Calculated properties

1. orthorhombic MgSi2O5 [Pbcn]: r2SCAN total (electronic + ionic) dielectric constant 5.7
2. ScAlO3 perovskite: r²SCAN0 total (electronic + ionic) dielectric constant 17.0
3. triclinic Ba8Sr8Ca7GdMo8O47N [P1]: r²SCAN, with HSE06's ε∞ total (electronic + ionic) dielectric constant 26.6
4. monoclinic Lu2GaAlO6 [P21/c]: HSE06 total (electronic + ionic) dielectric constant 17.1
5. double perovskite Ca2GaTaO6: HSE06 total (electronic + ionic) dielectric constant 25.1; vs lab value: Ca(Ga0.5Ta0.5)O3 (alloy, perovskite): static permittivity = 25 (ceramic, microwave frequency)